the gas-phase reaction ZnBr2 + HF → ZnFBr + HBr
functional: ωB97M(2)//PBE0-D3(BJ)
remark: not checked against measurements
reaction enthalpy at 298 K: 76.4 kJ/mol

Mo_4 on clean TaC(100), lowest form found, unreacted with the surface
functional: r2SCAN+rVV10
remark: this method missed its lab check
binding energy per atom against isolated adatoms (positive if bound): 1.61 eV
energy to detach one atom as an isolated adatom: 2.97 eV
energy per atom relative to the bulk metal: 1.37 eV
binding energy per atom against free atoms (positive if bound): 4.61 eV
energy to split into adsorbed clusters of 2 and 2 atoms: 2.87 eV

amorphous In-Ga-Zn-O (In:Ga:Zn = 2:1:2), Ga atom (bonded to 4 O at 1.84 to 1.88 Å), defect-free, quenched sample 4
functional: HSE06 on r2SCAN geometries
remark: such values missed their lab check; a learned potential made the glass
quadrupole coupling C_Q of ⁷¹Ga: 24.9 MHz

gas-phase dissociation AlF3(py) → AlF3 + pyridine, py: pyridine
functional: ωB97M-V//ωB97X-D3(BJ)
remark: not checked against measurements
bond dissociation energy at 0 K: 1.83 eV